Computed values

[r²SCAN+rVV10] zinc aluminum silicide ZnAl₂Si (P4/mmm): energy of formation = 0.2 eV/atom
[DFT-r2SCAN] Cd17Tl2 (R-3m): energy of formation = 0.0 eV/atom